DFT results

compound & theory & remark & hopping diffusion barrier in the easiest direction [eV] \\
\hline
isolated Si adatom on Cu(111) & r²SCAN+rVV10 & this method missed its lab check on barriers & 0.061 \\
isolated Cu_ad on Ru(0001) with a 1/4 ML S adlayer & r²SCAN+rVV10 & not checked against measurements; the added element's arrangement is assumed & 0.235 \\
isolated Ir adatom on W(110) & RPBE & the same calculation in r2SCAN+rVV10 missed its lab check on barriers & 0.829 \\
isolated Cu adatom on Ta(110) & DFT (PBEsol) & the same calculation in r2SCAN+rVV10 missed its lab check on barriers & 0.341 \\